Calculated properties

Formula, Symmetry, Functional, Calculated widest gap near the Fermi level [eV], Calculated gap between filled and empty levels [eV]
FeGa3, P42/mnm, DD-RSH-CAM, 0.735, 0.735